* GeSi4S6 (F-43m, cubic), carriers: both: full matrix elements in PBEsol, on HSE06's bands electron mobility from full matrix elements 340 cm²/(V s), hole mobility from full matrix elements 8 cm²/(V s)
* WTe2 (R3m): HSE06+D3 (remark: without LO-TO splitting) top optical phonon 260 cm-1
* Ca2FeTaO6 (R3): r²SCAN+U+rVV10 largest longitudinal piezoelectric stress coefficient 4.93 C/m², largest longitudinal piezoelectric strain coefficient 31.2 pC/N, largest piezoelectric shear coefficient 28.3 pC/N, hydrostatic piezoelectric coefficient 17.8 pC/N, least principal strain coefficient in a field along the polar axis -6.7 pC/N, largest transverse coefficient e31,f of a clamped film 2.45 C/m²
* FeMnYO5 (Pbam, orthorhombic): r²SCAN+U (remark: without scattering by spins) lattice thermal conductivity along a at 300 K by the Boltzmann equation in r2SCAN+U 7.10 W/(m K), lattice thermal conductivity along b at 300 K by the Boltzmann equation in r2SCAN+U 10.24 W/(m K), lattice thermal conductivity along c at 300 K by the Boltzmann equation in r2SCAN+U 12.42 W/(m K), lattice thermal conductivity in its best direction at 300 K by the Boltzmann equation in r2SCAN+U 12.42 W/(m K), mean lattice thermal conductivity with one isotope of each element at 300 K by the Boltzmann equation in r2SCAN+U 9.96 W/(m K)
* Zr2TiPd (Cmcm): DFT-r2SCAN calculated band gap 0.00 eV
* W5SbO18(NO2) (C2): r²SCAN+U net moment 0.00 μB/atom
* Ni4FeGd (Cmmm, orthorhombic): DFT-r2SCAN energy of formation -0.27 eV/atom
* Pb2SnAs2 (R-3m): optB86b-vdW net moment 0.00 μB/atom